Computed values

Crystal, Space group, System, Theory, Remark, Result
MgSeO3(100) surface, "Pnma, no. 62", film thickness 8.8 Å, TASK, -, valence band maximum below the vacuum level 6.79 eV
InAl3PAs3, Pmm2, -, r2SCAN meta-GGA, -, unit-cell parameter a 4.048 Å; length of lattice vector b 4.050 Å; cell length c 11.48 Å
Mg3Y3AuCu2(10-10) surface, "P-62m, no. 189", film thickness 6.4 Å, r2SCAN meta-GGA, -, surface energy γ 1.26 J/m^2
ordered Cd0.5Hg0.5S, "R3m, no. 160", "Zn-for-Hg substitution, 1 in every 7 substituted", LAK, doubtful: it includes the strain energy of another functional's geometry, substitutional energy -2.04 eV
Ta2Mo4C3, "C2/m, no. 12", "neutral native Mo interstitial, calculated in a cell of 27 atoms", r2SCAN meta-GGA, -, electronic density of states near the Fermi level (within about 0.4 eV) 0.467 states/eV per atom
IrCo7, Fm-3m, "Cu substituting for Co (next to 12 Co), 1 in 28", r2SCAN meta-GGA, -, electronic density of states near the Fermi level (within about 0.4 eV) 0.753 states/eV per atom; spin polarization P close to the Fermi level -62.50 %; net spin magnetic moment per cell 54.46 Bohr magnetons; maximum atom-resolved spin moment 1.967 Bohr magnetons
Sc6Se5S(010) surface, "C2/m, no. 12", film thickness 11.4 Å, r2SCAN+D3(BJ), -, surface energy γ 1.08 J/m^2
Ta4ZnGaC2, "P-6m2, no. 187", "Cd-for-Ga substitution, 1 in every 4 substituted", r2SCAN meta-GGA, -, substitutional energy 0.91 eV
ζ′-Au5Sn, -, "Sc-for-Sn substitution, 1 in every 4 substituted", SG4, -, electronic density of states near the Fermi level (within about 0.4 eV) 0.311 states/eV per atom
ZrIr2In, "I4/mmm, no. 139", -, PET-MAD-S 1.6 (machine-learned potential), -, E_f -0.72 eV/atom
Ti3VC2P2, "P3m1, no. 156", "W-for-vanadium substitution, 1 in every 4 substituted", DFT (PBEsol), -, electronic density of states near the Fermi level (within about 0.4 eV) 0.413 states/eV per atom
HfZrSe3Te, "C2/m, no. 12", "2D sheet, number of layers: 2", HISS, -, computed energy gap 0.81 eV
Co4NiAl5, "P4/mmm, no. 123", -, DFT (PBEsol), -, minimum optical phonon frequency ω_min at the Γ point (imaginary modes negative) 107.7 cm^-1
HfZrSn(100) surface, "P4/nmm, no. 129", film thickness 6.1 Å, DFT (PBEsol), -, surface energy γ 1.97 J/m^2
Y4ZnN3, P63/mmc, "neutral Zn vacancy, 48-atom cell, from the pure elements", DFT (PBEsol), -, formation energy E_f 0.86 eV
WC-type MoN, "P-6m2, no. 187", "La-for-Mo substitution, 25% La doping", r2SCAN meta-GGA, -, electronic density of states near the Fermi level (within about 0.4 eV) 0.341 states/eV per atom